Relaxed structures from a DFT study of CH3CH(CH3)OH adsorbed on Ru(0001) precovered with 1.9 chd per nm²

They can include metastable forms and reference structures, such as a clean host or a free molecule. Learned potentials proposed many of the starting structures, and made any amorphous part.

A slab (C21H32ORu100), relaxed in rev-vdW-DF2 with the first 50 atoms held:
154
Lattice="13.5531 0 0 -6.7765 11.7373 0 0 0 25" pbc="T T F"
Ru 0 1.565 6
Ru 2.711 1.565 6
Ru 5.421 1.565 6
Ru 8.132 1.565 6
Ru 10.842 1.565 6
Ru -1.355 3.912 6
Ru 1.355 3.912 6
Ru 4.066 3.912 6
Ru 6.777 3.912 6
Ru 9.487 3.912 6
Ru -2.711 6.26 6
Ru 0 6.26 6
Ru 2.711 6.26 6
Ru 5.421 6.26 6
Ru 8.132 6.26 6
Ru -4.066 8.607 6
Ru -1.355 8.607 6
Ru 1.355 8.607 6
Ru 4.066 8.607 6
Ru 6.776 8.607 6
Ru -5.421 10.955 6
Ru -2.711 10.955 6
Ru 0 10.955 6
Ru 2.711 10.955 6
Ru 5.421 10.955 6
Ru 1.355 0.782 8.138
Ru 4.066 0.782 8.138
Ru 6.777 0.782 8.138
Ru 9.487 0.782 8.138
Ru 12.198 0.782 8.138
Ru 0 3.13 8.138
Ru 2.711 3.13 8.138
Ru 5.421 3.13 8.138
Ru 8.132 3.13 8.138
Ru 10.843 3.13 8.138
Ru -1.355 5.477 8.138
Ru 1.355 5.477 8.138
Ru 4.066 5.477 8.138
Ru 6.777 5.477 8.138
Ru 9.487 5.477 8.138
Ru -2.711 7.825 8.138
Ru 0 7.825 8.138
Ru 2.711 7.825 8.138
Ru 5.421 7.825 8.138
Ru 8.132 7.825 8.138
Ru -4.066 10.172 8.138
Ru -1.355 10.172 8.138
Ru 1.355 10.172 8.138
Ru 4.066 10.172 8.138
Ru 6.777 10.172 8.138
Ru -0.001 1.574 10.25
Ru 4.072 8.607 10.245
Ru 2.711 1.559 10.267
Ru 5.429 1.574 10.291
Ru 8.131 1.57 10.257
Ru 10.845 1.575 10.284
Ru -1.355 3.908 10.264
Ru 1.359 3.901 10.284
Ru 4.063 3.91 10.29
Ru 6.772 3.921 10.269
Ru 9.495 3.916 10.264
Ru -2.719 6.262 10.275
Ru 0.001 6.264 10.28
Ru 2.709 6.266 10.28
Ru 5.417 6.261 10.28
Ru 8.126 6.254 10.28
Ru -4.062 8.608 10.254
Ru -1.36 8.596 10.259
Ru 1.347 8.603 10.267
Ru 6.777 8.617 10.282
Ru 2.712 10.941 10.282
Ru -5.418 10.952 10.264
Ru -2.716 10.953 10.279
Ru 0.012 10.957 10.279
Ru 5.426 10.955 10.281
Ru 4.116 0.779 12.319
Ru 6.763 0.787 12.32
Ru 9.515 0.762 12.315
Ru 12.178 0.782 12.323
Ru 0.016 3.129 12.332
Ru 2.698 3.132 12.336
Ru 1.352 5.422 12.327
Ru -1.353 5.464 12.333
Ru 4.062 5.485 12.332
Ru 6.741 5.521 12.329
Ru -2.7 7.842 12.322
Ru 5.411 7.795 12.323
Ru 8.127 7.833 12.328
Ru -1.35 10.177 12.329
Ru 4.066 10.185 12.318
Ru 1.379 0.774 12.379
Ru 5.416 3.149 12.387
Ru 8.165 3.114 12.358
Ru 10.839 3.076 12.377
Ru 9.499 5.502 12.401
Ru 0.002 7.766 12.386
Ru 2.696 7.811 12.381
Ru -4.026 10.196 12.385
Ru 1.346 10.196 12.404
Ru 6.752 10.151 12.396
C 10.182 2.777 14.445
C 8.766 3.25 14.44
H -1.639 5.302 14.391
H 8.005 8.149 14.383
H -1.075 10.047 14.383
C 1.55 0.146 14.45
C 8.605 4.688 14.481
C 0.637 7.511 14.465
C 2.055 7.975 14.454
C 2.224 9.413 14.49
C -4.139 10.859 14.465
C 6.985 11.341 14.478
H 5.456 1.949 14.557
C 9.726 5.579 14.58
C 6.729 9.932 14.575
C 1.112 10.316 14.581
H 12.931 0.296 14.691
H 10.232 1.699 14.694
O 5.441 2.928 14.706
H 7.601 5.084 14.702
H 0.582 6.438 14.723
H 3.226 9.81 14.712
H -3.168 11.325 14.716
H 3.367 3.128 14.834
H 9.477 6.598 14.893
H 5.707 9.668 14.873
H 1.374 11.338 14.881
H 1.698 1.092 14.993
H 8.005 2.668 14.978
H 4.484 5.343 14.989
H 2.81 7.384 14.995
C -2.493 5.073 15.103
C 7.803 8.999 15.107
C -0.227 9.822 15.102
H -1.449 3.191 15.397
C 11.071 3.574 15.405
H -1.279 7.95 15.413
C -0.243 8.326 15.416
H -3.6 8.981 15.433
C -4.432 9.705 15.426
C 4.255 3.256 15.496
C 4.378 4.71 15.889
H -2.21 5.65 16.004
H 7.42 8.464 15.997
H -0.513 10.411 15.995
H 4.079 1.258 16.334
H 10.675 3.43 16.433
H 3.478 5.034 16.433
H 0.15 8.187 16.447
H 5.261 4.868 16.529
H -4.506 10.123 16.453
C 4.158 2.303 16.675
H 5.042 2.397 17.324
H 3.262 2.53 17.27

A slab (C21H32ORu100), relaxed in rev-vdW-DF2 with the first 50 atoms held:
154
Lattice="13.5531 0 0 -6.7765 11.7373 0 0 0 25" pbc="T T F"
Ru 0 1.565 6
Ru 2.711 1.565 6
Ru 5.421 1.565 6
Ru 8.132 1.565 6
Ru 10.842 1.565 6
Ru -1.355 3.912 6
Ru 1.355 3.912 6
Ru 4.066 3.912 6
Ru 6.777 3.912 6
Ru 9.487 3.912 6
Ru -2.711 6.26 6
Ru 0 6.26 6
Ru 2.711 6.26 6
Ru 5.421 6.26 6
Ru 8.132 6.26 6
Ru -4.066 8.607 6
Ru -1.355 8.607 6
Ru 1.355 8.607 6
Ru 4.066 8.607 6
Ru 6.776 8.607 6
Ru -5.421 10.955 6
Ru -2.711 10.955 6
Ru 0 10.955 6
Ru 2.711 10.955 6
Ru 5.421 10.955 6
Ru 1.355 0.782 8.138
Ru 4.066 0.782 8.138
Ru 6.777 0.782 8.138
Ru 9.487 0.782 8.138
Ru 12.198 0.782 8.138
Ru 0 3.13 8.138
Ru 2.711 3.13 8.138
Ru 5.421 3.13 8.138
Ru 8.132 3.13 8.138
Ru 10.843 3.13 8.138
Ru -1.355 5.477 8.138
Ru 1.355 5.477 8.138
Ru 4.066 5.477 8.138
Ru 6.777 5.477 8.138
Ru 9.487 5.477 8.138
Ru -2.711 7.825 8.138
Ru 0 7.825 8.138
Ru 2.711 7.825 8.138
Ru 5.421 7.825 8.138
Ru 8.132 7.825 8.138
Ru -4.066 10.172 8.138
Ru -1.355 10.172 8.138
Ru 1.355 10.172 8.138
Ru 4.066 10.172 8.138
Ru 6.777 10.172 8.138
Ru -0.007 1.559 10.255
Ru 2.713 1.553 10.263
Ru 5.421 1.567 10.274
Ru 8.127 1.575 10.261
Ru 10.826 1.555 10.29
Ru -1.353 3.918 10.285
Ru 1.376 3.901 10.279
Ru 4.06 3.91 10.283
Ru 6.788 3.915 10.272
Ru 9.486 3.921 10.252
Ru -2.705 6.268 10.265
Ru -0.004 6.254 10.258
Ru 2.707 6.263 10.252
Ru 5.423 6.263 10.276
Ru 8.138 6.266 10.251
Ru -4.064 8.614 10.278
Ru -1.355 8.597 10.283
Ru 1.348 8.602 10.283
Ru 4.065 8.604 10.281
Ru 6.771 8.611 10.273
Ru -5.422 10.965 10.282
Ru -2.72 10.963 10.27
Ru 0.006 10.954 10.28
Ru 2.707 10.962 10.282
Ru 5.423 10.962 10.262
Ru 4.116 0.796 12.347
Ru 6.772 0.763 12.343
Ru 12.2 0.753 12.322
Ru -0.006 3.137 12.316
Ru 5.45 3.19 12.305
Ru 10.849 3.155 12.318
Ru -1.339 5.487 12.336
Ru 1.406 5.477 12.309
Ru 4.083 5.496 12.33
Ru 6.77 5.508 12.324
Ru 9.464 5.498 12.308
Ru 2.729 7.815 12.329
Ru 8.1 7.822 12.326
Ru 1.385 10.126 12.317
Ru -4.109 10.153 12.316
Ru -1.342 10.199 12.324
Ru 4.071 10.154 12.333
Ru 6.767 10.152 12.327
Ru 9.478 0.744 12.44
Ru 2.76 3.141 12.443
Ru 0.026 7.803 12.439
Ru 5.424 7.824 12.351
Ru 1.309 0.758 12.486
Ru 8.133 3.194 12.483
Ru -2.741 7.883 12.472
H -0.167 3.281 14.243
H 11.043 3.26 14.235
H -1.397 10.464 14.232
C 8.116 1.111 14.333
C 3.138 1.792 14.331
C -1.043 6.819 14.378
H 7.284 0.381 14.469
C 2.081 0.8 14.518
H 4.187 1.43 14.462
C 7.776 2.522 14.516
H -0.842 5.736 14.529
C -2.421 7.258 14.535
H 5.378 10.252 14.546
C 9.455 0.652 14.619
C 0.72 1.228 14.607
C 2.878 3.186 14.613
C 8.82 3.496 14.594
C 0.044 7.745 14.612
C -2.714 8.658 14.583
H 5.192 8.089 14.694
H 6.769 2.767 14.867
H 3.749 3.791 14.893
H -3.168 6.524 14.854
H 0.996 7.285 14.904
H -3.721 8.919 14.926
H 2.795 11.337 14.901
H -4.411 11.541 14.872
H 0.013 0.485 14.987
C 0.416 2.663 15.008
C 10.217 3.057 15
H 8.521 4.485 14.956
C -1.625 9.634 14.99
H 11.357 1.25 15.427
C 10.311 1.593 15.436
C 1.64 3.476 15.433
H 1.408 4.554 15.402
C -0.311 8.978 15.418
H 0.513 9.711 15.376
O 4.945 10.027 15.412
H 7.354 8.838 15.614
C 5.204 8.641 15.673
H -0.324 2.646 15.83
H 10.57 3.719 15.814
H -2.013 10.268 15.811
H 3.109 8.234 15.978
C 6.579 8.453 16.297
H 9.972 1.524 16.491
H 1.867 3.231 16.491
H 6.785 7.385 16.476
C 4.061 8.108 16.516
H -0.408 8.672 16.48
H 4.203 7.039 16.732
H 6.647 8.997 17.252
H 3.999 8.655 17.47

A slab (C21H32ORu100), relaxed in rev-vdW-DF2 with the first 50 atoms held:
154
Lattice="13.5531 0 0 -6.7765 11.7373 0 0 0 25" pbc="T T F"
Ru 0 1.565 6
Ru 2.711 1.565 6
Ru 5.421 1.565 6
Ru 8.132 1.565 6
Ru 10.842 1.565 6
Ru -1.355 3.912 6
Ru 1.355 3.912 6
Ru 4.066 3.912 6
Ru 6.777 3.912 6
Ru 9.487 3.912 6
Ru -2.711 6.26 6
Ru 0 6.26 6
Ru 2.711 6.26 6
Ru 5.421 6.26 6
Ru 8.132 6.26 6
Ru -4.066 8.607 6
Ru -1.355 8.607 6
Ru 1.355 8.607 6
Ru 4.066 8.607 6
Ru 6.776 8.607 6
Ru -5.421 10.955 6
Ru -2.711 10.955 6
Ru 0 10.955 6
Ru 2.711 10.955 6
Ru 5.421 10.955 6
Ru 1.355 0.782 8.138
Ru 4.066 0.782 8.138
Ru 6.777 0.782 8.138
Ru 9.487 0.782 8.138
Ru 12.198 0.782 8.138
Ru 0 3.13 8.138
Ru 2.711 3.13 8.138
Ru 5.421 3.13 8.138
Ru 8.132 3.13 8.138
Ru 10.843 3.13 8.138
Ru -1.355 5.477 8.138
Ru 1.355 5.477 8.138
Ru 4.066 5.477 8.138
Ru 6.777 5.477 8.138
Ru 9.487 5.477 8.138
Ru -2.711 7.825 8.138
Ru 0 7.825 8.138
Ru 2.711 7.825 8.138
Ru 5.421 7.825 8.138
Ru 8.132 7.825 8.138
Ru -4.066 10.172 8.138
Ru -1.355 10.172 8.138
Ru 1.355 10.172 8.138
Ru 4.066 10.172 8.138
Ru 6.777 10.172 8.138
Ru -0.004 1.571 10.264
Ru 2.716 1.566 10.281
Ru 5.418 1.562 10.257
Ru 8.134 1.569 10.284
Ru 10.848 1.563 10.251
Ru -1.356 3.913 10.268
Ru 1.355 3.906 10.266
Ru 4.068 3.906 10.275
Ru 6.776 3.908 10.271
Ru 9.484 3.914 10.278
Ru -2.724 6.274 10.301
Ru 0.006 6.257 10.276
Ru 2.716 6.27 10.26
Ru 5.427 6.264 10.28
Ru 8.137 6.266 10.274
Ru -4.07 8.61 10.251
Ru -1.361 8.596 10.27
Ru 1.351 8.605 10.258
Ru 4.073 8.61 10.265
Ru 6.779 8.6 10.267
Ru -2.694 10.947 10.289
Ru -5.427 10.963 10.294
Ru -0.01 10.953 10.289
Ru 2.709 10.956 10.266
Ru 5.417 10.951 10.273
Ru 1.344 0.786 12.333
Ru 4.097 0.786 12.323
Ru 6.794 0.798 12.335
Ru 9.482 0.821 12.325
Ru 12.193 0.819 12.32
Ru 5.46 3.116 12.331
Ru 8.121 3.108 12.337
Ru 10.842 3.095 12.318
Ru 4.109 5.443 12.313
Ru -1.383 5.454 12.31
Ru 6.769 5.462 12.323
Ru 0.035 7.831 12.344
Ru 8.114 7.812 12.323
Ru -4.085 10.184 12.331
Ru 1.379 10.222 12.308
Ru 6.774 10.181 12.332
Ru 2.74 3.1 12.404
Ru -0.048 3.169 12.39
Ru 9.461 5.449 12.378
Ru 1.337 5.463 12.358
Ru 2.749 7.823 12.371
Ru 5.426 7.783 12.383
Ru -1.304 10.178 12.449
Ru 4.068 10.22 12.395
Ru -2.74 7.815 12.455
H -4.318 10.377 14.219
C -0.975 8.85 14.35
H 1.37 1.132 14.417
C 1.198 4.887 14.442
C 3.384 8.029 14.444
H 6.473 10.173 14.372
C 0.074 3.903 14.457
C 2.518 4.289 14.473
H 10.433 4.539 14.462
C 4.817 7.602 14.476
C -2.048 7.867 14.512
H 0.065 8.477 14.502
C 3.19 9.469 14.47
C 2.719 2.872 14.585
C -3.407 8.31 14.556
C -1.238 10.245 14.621
C 4.281 10.395 14.572
H 8.294 3.585 14.748
H -0.872 4.413 14.721
H 3.375 4.944 14.692
O 9.688 5.14 14.719
H 2.179 9.852 14.682
H 4.907 6.539 14.755
H 3.732 2.576 14.879
H -1.789 6.872 14.884
H -4.129 7.564 14.899
H -0.375 10.852 14.916
H 3.997 11.416 14.85
H 1.08 5.827 15.002
H 7.185 5.776 15.04
H 2.649 7.437 15.013
C -3.717 9.74 14.961
C 1.61 1.985 15.125
C 5.627 9.936 15.095
H -0.542 2.048 15.427
C 0.315 2.742 15.427
H 6.712 8.091 15.438
C 5.67 8.447 15.426
C -2.496 10.547 15.409
H -2.72 11.626 15.364
C 8.722 4.331 15.46
H -4.468 9.709 15.774
C 7.624 5.263 15.915
H 1.969 1.461 16.031
H 5.905 10.544 15.977
H 10.217 2.931 16.163
H 6.823 4.698 16.415
H 0.394 3.166 16.451
H 5.269 8.31 16.454
H -2.295 10.309 16.474
C 9.441 3.598 16.576
H 8.014 6.025 16.61
H 8.729 2.974 17.137
H 9.914 4.308 17.272

A slab (C21H32ORu100), relaxed in rev-vdW-DF2 with the first 50 atoms held:
154
Lattice="13.5531 0 0 -6.7765 11.7373 0 0 0 25" pbc="T T F"
Ru 0 1.565 6
Ru 2.711 1.565 6
Ru 5.421 1.565 6
Ru 8.132 1.565 6
Ru 10.842 1.565 6
Ru -1.355 3.912 6
Ru 1.355 3.912 6
Ru 4.066 3.912 6
Ru 6.777 3.912 6
Ru 9.487 3.912 6
Ru -2.711 6.26 6
Ru 0 6.26 6
Ru 2.711 6.26 6
Ru 5.421 6.26 6
Ru 8.132 6.26 6
Ru -4.066 8.607 6
Ru -1.355 8.607 6
Ru 1.355 8.607 6
Ru 4.066 8.607 6
Ru 6.776 8.607 6
Ru -5.421 10.955 6
Ru -2.711 10.955 6
Ru 0 10.955 6
Ru 2.711 10.955 6
Ru 5.421 10.955 6
Ru 1.355 0.782 8.138
Ru 4.066 0.782 8.138
Ru 6.777 0.782 8.138
Ru 9.487 0.782 8.138
Ru 12.198 0.782 8.138
Ru 0 3.13 8.138
Ru 2.711 3.13 8.138
Ru 5.421 3.13 8.138
Ru 8.132 3.13 8.138
Ru 10.843 3.13 8.138
Ru -1.355 5.477 8.138
Ru 1.355 5.477 8.138
Ru 4.066 5.477 8.138
Ru 6.777 5.477 8.138
Ru 9.487 5.477 8.138
Ru -2.711 7.825 8.138
Ru 0 7.825 8.138
Ru 2.711 7.825 8.138
Ru 5.421 7.825 8.138
Ru 8.132 7.825 8.138
Ru -4.066 10.172 8.138
Ru -1.355 10.172 8.138
Ru 1.355 10.172 8.138
Ru 4.066 10.172 8.138
Ru 6.777 10.172 8.138
Ru 6.779 3.912 10.24
Ru 0.002 6.264 10.243
Ru 8.129 6.261 10.246
Ru -0.007 1.571 10.267
Ru 2.697 1.555 10.29
Ru 5.432 1.553 10.289
Ru 8.141 1.571 10.267
Ru 10.844 1.567 10.276
Ru -1.35 3.909 10.278
Ru 1.35 3.917 10.25
Ru 4.064 3.911 10.286
Ru 9.482 3.907 10.278
Ru -2.713 6.264 10.275
Ru 2.715 6.261 10.264
Ru 5.412 6.255 10.257
Ru -4.064 8.606 10.287
Ru -1.364 8.609 10.283
Ru 1.357 8.605 10.271
Ru 4.065 8.594 10.28
Ru 6.767 8.6 10.283
Ru -5.422 10.962 10.286
Ru -2.715 10.962 10.257
Ru -0.003 10.964 10.287
Ru 2.701 10.96 10.264
Ru 5.426 10.955 10.278
Ru 4.068 0.747 12.332
Ru 2.717 3.15 12.32
Ru 5.416 3.138 12.316
Ru 10.844 3.18 12.313
Ru -1.359 5.493 12.317
Ru 1.328 5.494 12.306
Ru 4.074 5.488 12.333
Ru 6.824 5.473 12.297
Ru 9.493 5.488 12.316
Ru -0.012 7.819 12.315
Ru 8.14 7.821 12.323
Ru 1.315 10.126 12.307
Ru 6.807 10.124 12.317
Ru -4.059 10.166 12.332
Ru -1.362 10.172 12.33
Ru 4.082 10.187 12.314
Ru 1.35 0.745 12.444
Ru 6.788 0.747 12.436
Ru 9.524 0.751 12.352
Ru 12.178 0.754 12.354
Ru -2.716 7.821 12.389
Ru 5.444 7.799 12.438
Ru -0.007 3.198 12.492
Ru 8.14 3.186 12.487
Ru 2.683 7.869 12.476
H 4.037 10.406 14.246
C -0.08 1.149 14.319
C 8.253 1.188 14.298
H 5.219 3.113 14.266
H 2.868 3.239 14.268
H 12.629 0.425 14.446
H 9.133 0.496 14.407
C 4.427 6.777 14.377
C -0.405 2.56 14.518
C 8.525 2.606 14.522
H 4.641 5.7 14.538
C 3.042 7.204 14.532
C 1.252 0.672 14.619
C 6.947 0.651 14.609
C 0.653 3.521 14.604
C 7.423 3.517 14.596
C 5.501 7.722 14.607
H -1.642 8.438 14.56
C 2.734 8.599 14.597
H -1.653 6.007 14.73
O -2.471 7.923 14.728
H 2.305 6.457 14.845
H -1.415 2.812 14.855
H 9.521 2.897 14.868
H 7.658 4.526 14.948
H 6.462 7.277 14.892
H 1.725 8.849 14.943
H 0.141 11.327 14.88
H -5.446 11.352 14.901
C 6.06 2.998 15.028
C 2.038 3.062 15.031
H 0.367 4.515 14.96
C 3.811 9.586 15.01
H 9.455 5.939 15.054
C 5.133 8.941 15.428
H 5.947 9.685 15.391
H 5.058 1.133 15.517
H 3.133 1.246 15.492
C 6.081 1.536 15.477
C 2.091 1.599 15.47
C -2.134 6.709 15.456
H 5.68 3.641 15.845
H 3.419 10.213 15.834
H 2.393 3.717 15.85
C -3.441 6.111 15.925
H -0.216 7.441 16.151
H 10.288 5.147 16.427
H 1.714 1.54 16.513
H 6.479 1.501 16.512
H 5.042 8.622 16.488
H 9.597 6.792 16.621
C -1.15 7.028 16.567
H -0.896 6.112 17.122
H -1.576 7.759 17.271
